Simulation summary

monoclinic Sr₂Mg₂Pt₂Si₃Ge (space group C2) by r2SCAN meta-GGA -> average nearest-neighbor distance at the 8-coordinate Pt site 2.808 Å
antiperovskite Ca₃NBi (space group Pm3̄m) by B3LYP -> calculated Eg^dir 1.595 eV